DFT results

Q: What does r²SCAN give for a 2D slab of C2 F3 Sc4?
A: The lattice constant a is 3.284 Å and the height between the outermost atoms is 10.29 Å.

Q: What does SCAN+rVV10 give for the (100) surface plane of tetragonal Ag2 La1 Si2 [I4/mmm, no. 139] (6.4 Å thick film) (remark: doubtful: it includes the strain energy of another functional's geometry)?
A: The surface energy is 1.55 J/m².

Task: estimate the r²SCAN+SOC result for substitutional indium on the magnesium site (In_Mg) (10-fold site) in rhombohedral Mg4 Pt1 Sn1 [R-3m, no. 166] (3.57% In doping) (remark: doubtful: the k-mesh, or the interpolation on it, may be too coarse).
Answer: density of states within about 0.4 eV of the Fermi level 0.363 states/eV per atom

Task: estimate the LDA (VWN) result for a 2D slab of monoclinic Hf1 Sc1 Te4 [P2/m, no. 10] (2-layer slab).
Answer: calculated band gap 0.00 eV

Task: estimate the MACE-MPA-0 (machine-learned potential) result for the (11-20) surface plane of rhombohedral praseodymium orthoaluminate [R-3c, no. 167] (5.3 Å thick film).
Answer: surface energy 1.15 J/m²

Q: What does r²SCAN give for tetragonal Al7 Co2 Ge1 Mn6 [P4mm, no. 99] (far configuration)?
A: The shortest distance between the two Ge atoms is 3.865 Å.

Q: What does r²SCAN+rVV10 give for the (100) surface plane of orthorhombic Nb1 Ni1 Rh1 [Amm2, no. 38] (17.3 Å thick film)?
A: The calculated band gap is 0.00 eV.

Task: estimate the GGA-PBEsol result for a neutral vacant strontium site (Va_Sr) (site 2 of 2) in tetragonal Cu2 O8 Sr5 [I4/mmm, no. 139] (pure-element reservoirs, 45-atom supercell).
Answer: formation energy 7.25 eV